DFT results

Rb2PdF3I [Amm2]
functional: LC-ωPBE
calculated band gap: 7.2 eV

orthorhombic Fe₂CoSn₃ intermetallic [Cmmm]
functional: LDA (VWN)
remark: doubtful: the result may owe much to the strain of another method's geometry
net magnetic moment: 0.5 μB per atom

Mg3Mn3Se4Te2 [P3m1], +1% biaxial strain in the (0001) plane
functional: PBEsol
remark: not the ground state
net magnetic moment: 1.2 μB per atom

monoclinic lead silicide (Pb₂Si₃) [C2/m]
functional: r2SCAN+rVV10
volume: 27 Å³ per atom